Computed values

We ran DD-r2SCAN on a Si vacancy neighboring a substitutional B impurity at the Ge site (V_Si–B_Ge) in zinc-blende Si₀.₅Ge₀.₅ (space group F4̄3m, #216) (alloy with ordered site occupancy, spin-only moment 0 μ_B at charge state +1, 1 μ_B at charge state 0) (remark: such values missed their lab check) and found that its E(q = +1, R_eq of q = 0) − E(q = +1, R_eq of q = +1) is 0.11 eV, its Huang–Rhys factor in charge state +1, starting from the geometry of charge state 0 is 11, its effective phonon frequency ħΩ for charge state +1 in the +1/0 configuration coordinate diagram is 10 meV, its E(q = 0, R_eq of q = +1) − E(q = 0, R_eq of q = 0) is 0.09 eV, its Huang–Rhys factor in charge state 0, starting from the geometry of charge state +1 is 9.5 and its effective phonon frequency ħΩ for charge state 0 in the +1/0 configuration coordinate diagram is 10 meV.
We ran r²SCAN on InGaZnO₄ (space group R3m) with 4% Sn substitution on the In sublattice (4.9×10²⁰ cm⁻³) (crystal with separate Ga and Zn layers, neutral dopants in a periodic supercell, undoped r2SCAN lattice parameters, without SOC) (remark: not checked against measurements) and found that its calculated E_g (undoped host) is 1.749 eV.
When AsH₃/θ-TaN(0001) with a full monolayer of NH on the next-layer N positions (1.12 intact molecules per nm²) is calculated with r2SCAN+rVV10 (remark: an idealized termination), the shortest non-bonded adsorbate As to surface H distance is 2.87 Å and the largest As-H bond length change upon adsorption is 0.004 Å.
When CO adsorbate on a clean GaN(101̄0) substrate (1.01 intact molecules per nm²) is calculated with rev-vdW-DF2//r2SCAN+rVV10 (remark: not checked against measurements), the adsorption energy E_ads (negative = exothermic) is -0.72 eV.
When Se on O's site in wurtzite ZnO (space group P63mc) is calculated with DD-RSH-CAM (remark: the host's gap may be too wide), the (+2/0) CTL above the VBM is 1.31 eV and the (+2/0) CTL below the CBM is 2.63 eV.
We ran RPBE//rev-vdW-DF2 on SiCl₃I* → SiCl₃* + I* on the Si-terminated Mo₃Si(110) surface (remark: an adsorbed state has a lower form, perhaps behind a barrier; DFT didn't follow the whole path; the reactant is unbound in this method, so this means little) and found that its transition-state energy relative to the adsorbed reactant is 0.30 eV.
We ran harmonic transition-state theory on rev-vdW-DF2 on the transfer of CH₃ from adsorbed Si(CH₃)₂(OC(CH₃)(CHC(CH₃)(O))) to the Co(0001) surface to leave adsorbed Si(CH₃)(OC(CH₃)(CHC(CH₃)(O))) (remark: this method missed its lab check on barriers) and found that its log10 k_fwd (s⁻¹) at 200 °C is 7.1, its log10 k_fwd (s⁻¹) at 300 °C is 8.0, its log10 k_fwd (s⁻¹) at 400 °C is 8.7 and its log10 k_b (s⁻¹ per site, unit coverages) at 300 °C is 5.0.
When a wurtzite AlN (101̄0) slab model (space group P63mc, 6 cation layers, no substrate) (2×1 in-plane cell, uptake of 3 HF per face per 31 Å²) is calculated with PBEsol on r2SCAN+rVV10 geometries (remark: not checked against measurements; some molecules are loosely bound and turn easily; sensitive to the arrangement of H), the abs(E_vac(top face) − E_vac(bottom face)) is 0.00 eV.
We ran PBEsol ΔSCF on r2SCAN+rVV10 geometries on a C atom (in CF; bonded to F, and to 2 Ni and 2 Al of the surface) of reacted CF2 (split into CF (on Al and Ni) and F (on Al)) on clean (110) surface of NiAl (θ = 1.08 nm⁻²) (remark: not checked against measurements; other products may be lower) and found that its C 1s chemical shift from carbon bonded to 2 F in the free CF₂ molecule, vacuum-referenced by adding the adsorbate-free surface's work function is -8.59 eV.
When an O atom (bonded to 4 In; 3.97 Å from the defect) at interstitial H (charge -1; as a hydroxyl; nearest metals Zn at 2.4 Å, In at 2.6 Å, In at 2.8 Å, In at 2.9 Å and In at 3.1 Å) in a-In–Ga–Zn–O with cation ratio In:Ga:Zn = 5:1:6 is calculated with LAK on r2SCAN geometries (remark: such values missed their lab check; a learned potential made the glass; metals trap two of the electrons, and in HSE06 such forms are almost never as stable as charge +1; includes a lasting rearrangement of the glass), the C_Q(¹⁷O) is 1.88 MHz.
When a Ga atom (bonded to 4 O; 3.60 Å from the defect) at an O vacancy (charge +2; the missing O was bonded to 2 In and 1 Ga; nearest metals In at 2.3 Å, In at 2.5 Å, Ga at 3.0 Å, In at 3.2 Å and Ga at 3.4 Å) in amorphous InGaZnO4 is calculated with r²SCAN (remark: not checked against measurements; a learned potential made the glass; without the cell's charged background, about 0.2 eV higher per unit of positive charge; with the core hole its sign may differ), the Ga 1s binding energy shift without final-state effects, relative to the Ga average in the defect-free film is 0.07 eV and the initial-state Ga 1s core-level shift (CLS) from the same atom's binding energy in the pristine structure is 0.20 eV.
When an F atom (bonded to Ti of the surface; one of 2 alike) of reacted XeF2 (split into Xe (on Ti) and 2 × F (on Ti)) on bare (001) surface of C54-TiSi₂ (θ = 0.64 nm⁻²) is calculated with RPBE ΔSCF on r2SCAN+rVV10 geometries (remark: not checked against measurements; the thin slab distorts; the surface is metastable, as it has a lower form; other products may be lower), the F 1s core-level shift (CLS) from F bound to Xe in gas-phase XeF₂ after conversion to the vacuum scale by adding the adsorbate-free surface's work function is -3.88 eV.